Computed values

[HSE06 on r2SCAN geometries] InGaZnO4 with an amorphous structure, Ga atom (neighbours O at 1.89, 1.90, 1.93 and 1.94 Å; H at 1.76 Å; nearest metal Zn at 2.81 Å; 1.76 Å from the defect) at interstitial H (charge -1; as H on metal; nearest metals Ga at 1.8 Å, In at 2.0 Å, Ga at 2.9 Å, In at 2.9 Å and In at 3.0 Å) (remark: such values missed their lab check; a learned potential made the glass; usually not the lowest form at this charge): ⁷¹Ga quadrupole coupling constant (C_Q) = 18.0 MHz, EFG tensor asymmetry = 0.58